DFT results

| Compound | Space group | System | Method | Remark | Result |
|---|---|---|---|---|---|
| periodic bulk crystal of NiO | Fm-3m | etch reaction NiO(s) + 2 HCl(g) + 2 pyridine(g) → NiCl2(py)2(g) + H2O(g) (py = pyridine) | rev-vdW-DF2//r2SCAN+rVV10 | only r2SCAN+rVV10 has a lab check's verdict; a structure isn't fully relaxed; another spin state is close in energy | overall reaction energy per atom removed -1.69 eV |
| amorphous SiO2 with 4.1 OH per nm² | - | band of the umbrella of CH3 bonded to O (3 modes per cell) at the reacting site before the step O-H* + O-Hf(OMe)3* → (O)2Hf(OMe)2* + MeOH (earlier: Hf(OMe)4 monomer binds at O-H and loses OMe as MeOH), 1.5 nm² cell | rev-vdW-DF2 | such values missed their lab check in r2SCAN+rVV10; one small patch, and a learned potential made the glass | harmonic wavenumber (intensity-weighted mean) 1425 cm-1 |